Simulation summary

Within HSE06 on HSE06+D3(BJ) geometries, a W atom (bonded to 6 Se at 2.51 to 2.53 Å; 3.2 Å into the monolayer WSe2 from the interface) in a stack of a-HfO₂/1L-WSe₂ heterostructure (remark: one small model of the interface) is found to have an intrinsic-atomic-orbital (IAO) charge of W (ground state) of 0.32 e.